Simulation summary

| crystal | functional | remark | ΔE_seg (reference: most stable solute site in bulk Cu, negative = segregation favored) [eV] |
|---|---|---|---|
| C diffusion along the Σ3 (112)[1-10] symmetric tilt grain boundary in fcc Cu | r2SCAN | this method missed its lab check | -0.57 |